Simulation summary

Calculations on ring-C6 adsorbed on Si-terminated C54-TiSi2(111) (ring-C6: a ring of bare carbon atoms) with optB88-vdW//rev-vdW-DF2 (remark: the same calculation in rev-vdW-DF2 missed its lab check; the surface itself rearranges) yield a formation energy relative to CH$_4$(g) and H$_2$(g) of 10.64 eV.
With HSE06, we obtain for complex of Co_W and a nearby H adatom in unsupported monolayer 2H-WS$_2$ (remark: a hybrid suits the metal reservoir poorly; a lower bound, as the guest's own compounds aren't counted; not checked against measurements) a formation energy in the neutral charge state (W-rich limit, μ_Co from hcp Co, μ_H from H$_2$ gas) of 3.96 eV and a formation energy in the neutral charge state (S-rich limit, μ_Co from hcp Co, μ_H from H$_2$ gas) of 1.22 eV.
Calculations on CH$_3$NHC(ads) → CH$_3$NC(ads) + H(ads) on the Rh(111) surface with optB88-vdW//rev-vdW-DF2 (remark: the same calculation in rev-vdW-DF2 missed its lab check) yield an activation energy from the adsorbed reactant of 1.34 eV.
Calculations on the aqueous cleavage of the Si-O bond of Si(OH)3-OSi(OSiH3)3 (a cluster model of SiO2) by F⁻ (3 further explicit waters, etchant at 1 mol/L, associative path) with ωB97M-V/SMD//B3LYP-D4 (remark: this method missed its lab check) yield a ΔG‡(25 °C, largest rise from reactants or any earlier minimum) of 44.5 kJ mol⁻¹, a log10 k (Eyring, per bond, k in s⁻¹, 25 °C, 1 M etchant) of 5.0 and a decimal logarithm of the second-order Eyring rate coefficient per bond in dm³ mol⁻¹ s⁻¹ at 25 °C and infinite dilution of 5.0.